Crystal  Symmetry  System  Functional  Remark  Result  experiment
KHfO(AsO4)  Pna21  -  DFT-HSE06  -  calculated band-gap energy 5.7 eV  -
Al5SbAs4  I-4  -  r2SCAN+rVV10  -  magnetization M 0.0 Bohr magnetons per atom  -
triclinic PbAcBi<sub>11</sub>Sc<sub>10</sub>TiO<sub>36</sub>  No. 1  -  DFT-r2SCAN  -  formation energy -2.5 eV/atom  -
Ta2Co3Si  R-3m  -  DFT-r2SCAN  -  formation energy -0.4 eV/atom  -
Sc4Ti4N7  R3m  -  DFT-r2SCAN  -  formation energy -1.9 eV/atom  -
rhombohedral InTaF<sub>6</sub>  No. 148  -  DFT-r2SCAN  -  bulk modulus K 18 GPa  -
(01-18) rhombohedral HfV<sub>2</sub>C<sub>2</sub> surface  No. 166  -  DFT-r2SCAN  -  work function Φ 3.7 eV  -
tetragonal lanthanum orthoniobate  -  -  HSE06 (on a learned potential's structures, which DFT didn't relax again where its forces were small, with any size correction from that potential's own relaxations, and in HSE06's lattice)  -  E<sub>m</sub> (H_i, lowest-barrier path, HSE06) 0.31 eV  -
(210) orthorhombic LaHfTaO<sub>6</sub> surface  No. 33  against: SiC  band alignment (HSE06, as a correction to r2SCAN)  about 0.6 eV less on a face of like energy  CBO with respect to cubic SiC (HSE06) 2.96 eV  -
monoclinic Li<sub>2</sub>Mg<sub>3</sub>Ge<sub>2</sub>Se<sub>8</sub>  No. 4  -  DFT-r2SCAN  -  calculated band-gap energy 1.7 eV  -
chalcopyrite copper aluminium disulphide  -  -  DD-RSH-CAM with spin-orbit coupling  -  calculated band-gap energy 3.9 eV  band gap = 3.35 eV (chalcopyrite)
(0001) hexagonal LiZr<sub>2</sub>TaC<sub>2</sub>S<sub>2</sub> surface  No. 186  -  DFT-r2SCAN  -  γ<sub>surf</sub> 0.7 J/m^2  -